First-principles data

crystal; space group; case; method; energy relative to the R-3m order with 25% unlike pairs [meV/atom]
ScAlN2 (scandium aluminum nitride); #166; R-3m chemical order, 38% hetero-pairs; DFT-PBEsol; -0.091